orthorhombic Ni₃PtFe₃Mn (space group #44), (100) slab, film 8.9 angstroms in thickness by HISS → computed Eg 0.0 eV